Calculated properties

cubic magnesium rhodium sulfide MgRh2S4 in Fd-3m, (111)-oriented surface by r2SCAN -> surface energy σ 1.19 J m⁻²
orthorhombic HfTiIr intermetallic in Imma, (101)-oriented surface by r2SCAN -> surface energy σ 2.45 J m⁻²